Computed values

Q: What does r2SCAN+rVV10 give for the reaction [C9H21NO3Si]H* + Ru(EtCp)2 → [C9H21NO3Si]Ru(EtCp)* + EtCpH (Ru(EtCp)2 = bis(ethylcyclopentadienyl)ruthenium) at a full inhibitor layer of (3-aminopropyl)triethoxysilane (bound by APTES → SiC9H22NO3* + H*; 1.7 per nm²) on amorphous Si3N4 with 4.3 NH2 and 4.3 NH per nm² (1.16 nm² cell) (remark: not checked against measurements; a spectator ligand has slipped on or left its metal; its edge-sharing tetrahedra may be unusually reactive; one patch of a glass that a learned potential made; the reference layer relaxed to a lower form; the slab has a lower form)?
A: The reaction energy with the products still adsorbed, referenced to the separated reactants is 2.55 eV.

Q: What does optB88-vdW//r2SCAN+rVV10 give for the reaction Ge2H6 → Ge2H5* + H* (with the H going to the surface's O) on OH-terminated amorphous HfO$_{2}$ (6.7 OH nm⁻²) (surface cell area 1.19 nm²) (remark: not checked against measurements; one patch of a glass that a learned potential made; other bonds change too)?
A: The reaction energy with the products still adsorbed and the surface annealed, referenced to the separated reactants is -0.22 eV.